{"formula": "RbTaF6", "sg": "Fm-3m", "case": "+3% uniaxial strain along [111]", "xc": "r2SCAN meta-GGA", "a [Å]": 9.444, "theoretical density [g/cm3]": 3.003, "mean nearest-neighbour distance [Å]": 2.021, "smallest first-neighbour distance of fluorine [Å]": 1.907, "maximum first-shell bond length around fluorine [Å]": 1.907, "mean transverse normal strain [%]": -1.435}